Calculated properties

Q: What does r²SCAN give for monoclinic ordered Sr0.5Ca1.5CuO3 (Cm, No. 8)?
A: The gap slope with pressure is -1.4 meV/GPa, the theoretical gap slope with log volume is 0.16 eV, the theoretical least direct gap slope with log volume is 0.15 eV, the log moment slope with log volume is 0.17 and the hydrostatic bulk modulus is 116 GPa.

Q: What does r²SCAN give for hexagonal Ba2Ge3In6 (P-62m, No. 189)?
A: The permittivity at 633 nm (ε1) is -6.2 and the permittivity at 633 nm (ε2) is 28.

Q: What does r2SCAN+rVV10 give for orthorhombic FrLuMnSe3 (Cmcm, No. 63)?
A: The electron mass (along c) is 1.2 m_e, the electron mass (along a) is 1.9 m_e and the electron mass (along b) is 32 m_e.

Q: What does r²SCAN give for orthorhombic Ag4Si4Y3 (Immm, No. 71)?
A: The states at the Fermi level per eV per atom of its element (Y 4d) is 0.38, the states at the Fermi level per eV per atom of its element (Ag 4d) is 0.055 and the states at the Fermi level per eV per atom of its element (Si 3p) is 0.18.